First-principles data

Task: estimate the r2SCAN+D3(BJ) result for CsKAgInCl6 (F-43m) (remark: doubtful: it includes the strain energy of another functional's geometry).
Answer: ΔE_mix vs. Fm-3m Cs2AgInCl6 and Fm-3m K2AgInCl6 1.400 meV atom⁻¹